DFT results

| Crystal | System | Method | Remark | Energy of the transition state relative to the gas-phase reactant [eV] |
|---|---|---|---|---|
| the reaction Mo((CH3)3CN)2(N(CH3)2)2* → Mo((CH3)3CN)2(CH3NCH2)(N(CH3)2)* + H* on Mo(321) precovered with 16.2 B per nm² | 1.67 nm² cell | r2SCAN+rVV10//rev-vdW-DF2 | the same calculation in rev-vdW-DF2 missed its lab check on clean surfaces' barriers; the barrier may be far too high, as the path may not begin at the reactant's lowest pose; only an estimate, as no saddle converged | -2.73 |
| CH₃CH₂OH* → CH₂CH₂OH* + H* on Ru(0001) already carrying 2.9 × 10¹⁴ CH₂CHCH₂/cm² | supercell area of 1.02 nm² | r2SCAN+rVV10//rev-vdW-DF2 | the same calculation in rev-vdW-DF2 missed its lab check on clean surfaces' barriers; any barrier to entering the layer is left out | 0.02 |